A (001)-cut slab of titania (≈9-Å-thick layer) was studied in LDA, where its conduction band minimum below the vacuum level equals 4.27 eV.

Within PBE, a (10-10)-oriented surface of rhombohedral ScAlN2 [R-3m, #166] (3.5 Å slab) is found to have a conduction band minimum below the vacuum level of 2.35 eV.

Within HSE06@PBE, a nanosheet of BiSbTe3 is found to have a conduction band minimum below the vacuum level of 4.23 eV.

Within r2SCAN+rVV10, a nanosheet of orthorhombic antimony tritelluride [Pnma, #62] (3L) is found to have a conduction band minimum below the vacuum level of 4.25 eV.